[RPBE-D3//r²SCAN+rVV10] trisilylamine adsorbed on α-cristobalite SiO2(101) with 4.9 single silanols per nm², coverage 0.61 per nm², intact (remark: the same calculation in r2SCAN+rVV10 missed its lab check): adsorption energy (negative if bound) = -0.43 eV